Computed values

| Formula | Case | Method | Remark | Result |
|---|---|---|---|---|
| V_O–2H complex near the a-SiO$_{2}$/a-InGaZnO$_{4}$ interface in model 2 | distance from interface 1 into the amorphous InGaZnO$_{4}$: 3.2 Å | DFT-HSE06 | one site in one model; one charge is only metastable; the passivant doesn't stay bonded at the defect; the defect moves or rebonds away from this site; includes a wider rearrangement of the stack; an unsure charge correction; its depth differs with its charge; this method missed its lab check | E(+4/+3) − E$_{V}$, with E$_{V}$ of amorphous InGaZnO$_{4}$ 3.67 eV |
| V_O + S near the interface of a-Al$_{2}$O$_{3}$ on a-InGaZnO$_{4}$ | distance from interface 1 into the amorphous Al$_{2}$O$_{3}$: 2.0 Å | DFT-r2SCAN | one site in one model; one charge is only metastable; the same calculation in HSE06 missed its lab check | E(+2/+1) − E$_{V}$, with E$_{V}$ of amorphous InGaZnO$_{4}$ 1.94 eV |
| an O vacancy with added 2 H near the interface of amorphous HfO2 on amorphous InGaZnO4 | 5.7 Å into the amorphous HfO2 from interface 1 | DFT-HSE06 | one site in one model; one charge is only metastable; the passivant doesn't stay bonded at the defect; includes a wider rearrangement of the stack; this method missed its lab check | E(+4/+2) − E$_{V}$, with E$_{V}$ of amorphous InGaZnO$_{4}$ 3.39 eV |